Simulation summary

With WC, we obtain for ordered Sn0.5Si0.5O2 (P4_122, tetragonal) (remark: doubtful: it includes the strain energy of another functional's geometry) an energy relative to the F-43m ordering of 27.97 meV atom⁻¹.
Calculations on NbCoNiAl (P4/nmm, tetragonal) with SevenNet-l3i5 (machine-learned potential) yield an energy relative to the F-43m ordering of -24.85 meV atom⁻¹.
Calculations on HfPtCuIn (P4_222, tetragonal) with mBEEF (remark: doubtful: it includes the strain energy of another functional's geometry) yield an energy relative to the F-43m ordering of 131.5 meV atom⁻¹.
With r²SCAN-L, we obtain for NiAuCuIn (P4222) (remark: doubtful: it includes the strain energy of another functional's geometry) an energy relative to the F-43m ordering of -1.287 meV atom⁻¹.
Calculations on TaCoSi (P4_2/mmc, tetragonal) with PET-OMat-S (machine-learned potential) yield an energy relative to the F-43m ordering of 356.2 meV atom⁻¹.
With SCAN, we obtain for LiZrIrSn (P-43m, cubic) (remark: doubtful: it includes the strain energy of another functional's geometry) an energy relative to the F-43m ordering of 364.8 meV atom⁻¹.
With DFT-PBEsol, we obtain for VMnFeMg (P-43m) (remark: doubtful) an energy relative to the F-43m ordering of -70.09 meV atom⁻¹, an isotropic Poisson ratio (VRH) of 0.254, a v_L (polycrystal) of 6.075 km s⁻¹, an aggregate shear-wave velocity V_S of 3.491 km s⁻¹ and a Debye temperature (elastic) of 494.4 K.
With vdW-DF-cx, we obtain for ScNbMnFe (P-43m, cubic) (remark: doubtful: it includes the strain energy of another functional's geometry) an energy relative to the F-43m ordering of -14.20 meV atom⁻¹.
Calculations on MgScRhPt (P-42m, tetragonal) with HSE12s (remark: doubtful: it includes the strain energy of another functional's geometry) yield an energy relative to the F-43m ordering of -3.862 meV atom⁻¹.
With DFT-PBEsol, we obtain for ZrPdCuIn (P-43m, cubic) (remark: doubtful) an energy relative to the F-43m ordering of 1.526 meV atom⁻¹.
Calculations on IrRhZnAl (P-43m, cubic) with hybrid DFT (HSE06) (remark: doubtful: it includes the strain energy of another functional's geometry) yield an energy relative to the F-43m ordering of -6.906 meV atom⁻¹.
With LAK, we obtain for Ni6InGaN (P4/nmm, tetragonal) (remark: doubtful: it includes the strain energy of another functional's geometry) an energy relative to the F-43m ordering of -19.68 meV atom⁻¹.
Calculations on HfPdAgAl (P-43m) with DFT (LDA) (remark: doubtful: it includes the strain energy of another functional's geometry) yield an energy relative to the F-43m ordering of 7.470 meV atom⁻¹.
With hybrid DFT (HSE06), we obtain for PdAgZnAl (P4_2/mmc, tetragonal) (remark: doubtful: it includes the strain energy of another functional's geometry) an energy relative to the F-43m ordering of 2.303 meV atom⁻¹.
Calculations on MoMnAs (P4/nmm, tetragonal) with AM05 (remark: doubtful: it includes the strain energy of another functional's geometry) yield an energy relative to the F-43m ordering of 294.4 meV atom⁻¹.
Calculations on NaBaCdSb (P42/mmc) with DFT-PBEsol yield an energy relative to the F-43m ordering of 92.55 meV atom⁻¹.
Calculations on LiNbCoAl (P-43m, cubic) with LAK (remark: doubtful: it includes the strain energy of another functional's geometry) yield an energy relative to the F-43m ordering of 204.2 meV atom⁻¹.
With AM05, we obtain for MgZrRuRh (P-42m) (remark: doubtful: it includes the strain energy of another functional's geometry) an energy relative to the F-43m ordering of 12.31 meV atom⁻¹.
With DFT (r2SCAN), we obtain for MgMnCoPt (P4_2/mmc, tetragonal) (remark: doubtful) an energy relative to the F-43m ordering of 21.33 meV atom⁻¹.
With optB88-vdW, we obtain for NaCaIrH6 (P4/nmm) an energy relative to the F-43m ordering of 6.979 meV atom⁻¹.
With SCAN+rVV10, we obtain for GdPdBi (P4/nmm, tetragonal) (remark: doubtful: it includes the strain energy of another functional's geometry) an energy relative to the F-43m ordering of 544.9 meV atom⁻¹.
Calculations on NaPrRuH6 (P4/nmm) with DFT (r2SCAN) (remark: doubtful: it includes the strain energy of another functional's geometry) yield an energy relative to the F-43m ordering of 14.53 meV atom⁻¹.
With PET-OMat-S (machine-learned potential), we obtain for CaHF (P-43m, cubic) an energy relative to the F-43m ordering of -12.40 meV atom⁻¹.
Calculations on NaSrHfNbO6 (P42/mmc) with DFT-PBEsol yield an energy relative to the F-43m ordering of 5.813 meV atom⁻¹.